Crystal	Space group	Theory	Compression modulus [GPa]
NdSe2	P21/c, #14	r²SCAN+rVV10	74
RuIn15Ag16Te24Se8	P1, #1	r²SCAN+rVV10	47
Pt15CuSe16	Fmmm, #69	r2SCAN	113
MgLa3O	Pm-3m, #221	r²SCAN+rVV10	60
Ir2Zn2B	Cmcm	r2SCAN	217
Au5Pd6Nb	Cmmm, #65	r2SCAN	176
ZnScY	Pnma, #62	r2SCAN	63
Sn3Ba4O10	Cmce, #64	r2SCAN	89
Pt16Y15BaP16	Fmm2, #42	r2SCAN	132
WNb12Bi3O36	P1, #1	r2SCAN	82
Al2CuMg	Cmcm, #63	r2SCAN	87
Ti16Si31P	C2, #5	r2SCAN	149
Sm2NiMnO6	P21/c	r2SCAN	189
V3Mn2O8	Pca21, #29	r²SCAN+U	139
InCoHf2	Fm-3m, #225	r²SCAN+rVV10	135
VNb3O8	Cm, #8	r²SCAN+U	152